Calculated properties

a-HfO₂ with an OH site density of 6.7 sites/nm², reaction HfCl4 → HfCl3* + Cl* at a full inhibitor layer of 1,2-ethanedithiol (bound by ethanedithiol + OH* → C2H5S2* + H2O; 3.3 per nm²), less one molecule per cell,, supercell area 1.19 nm², p_gas = 10 Pa
functional: transition-state theory on ωB97M-V//r2SCAN+rVV10
remark: not checked against measurements; from a constrained structure, not a true saddle; one patch of a glass that a learned potential made; the inhibitors move aside, over an unknown barrier; the top may be a constrained point on the way into the layer; with estimated vibrations
log10 of the rate constant from the adsorbed state in s⁻¹ at 250 °C: 7.1

a-SiO₂ with an OH site density of 4.1 sites/nm², reaction O-[C3H9Si]* + Ru(EtCp)(NC4H4) → O-Ru(NC4H4)* + [C3H9Si]EtCp (Ru(EtCp)(NC4H4) = (ethylcyclopentadienyl)(pyrrolyl)ruthenium) at a full inhibitor layer of (dimethylamino)trimethylsilane (bound by SiMe3(NMe2) + H* → SiC3H9* + C2H7N; 2.8 per nm²), supercell area 1.45 nm², p_gas = 10 Pa
functional: transition-state theory on rev-vdW-DF2//r2SCAN+rVV10
remark: not checked against measurements; from a constrained structure, not a true saddle; one patch of a glass that a learned potential made; the slab has a lower form; with estimated vibrations
log10 of the rate constant from the adsorbed state in s⁻¹ at 250 °C: -31.5